Calculated properties

HSE06 predicts that Pt on Si's site next to interstitial Li in diamond cubic Si (space group Fd-3m) (charge -1, spin 1, about Cs symmetry) (remark: the ground state is unsure; sensitive to the k-mesh) has a summed spin population Σρ(Li) of 0.04 electrons, a summed spin population Σρ(Pt) of 0.50 electrons and a summed spin population Σρ(Si) of 1.46 electrons.